hydroxylated α-Al2O3(1-102), with 4.1 terminal OH and 4.1 bridging OH per nm², recoil ejection of OH from the surface, 1.22 nm² cell, 0 K, one simulation of a 6.946 eV kick along the outward normal to the whole OH unit, which is anchored by 1 O-Al bond and whose O sits 0.75 Å below the top atom | r2SCAN molecular dynamics | force pulling the OH back (at 6.26 fs) 3.45 eV/Å | force pulling the OH back (at 13.44 fs) 2.89 eV/Å | force pulling the OH back (at 21.89 fs) 2.06 eV/Å | force pulling the OH back (at 30.89 fs) 1.46 eV/Å | force pulling the OH back (at 42.89 fs) 0.69 eV/Å